DFT results

With HSEsol, we obtain for Ba₂Mg₄Cu₂ZnCd (P4mm, tetragonal) a mean atomic volume of 25.5 Å^3/atom.
Calculations on Na₂HgSnSSe₃ (Cm, monoclinic) with r2SCAN yield a mean atomic volume of 27.4 Å^3/atom.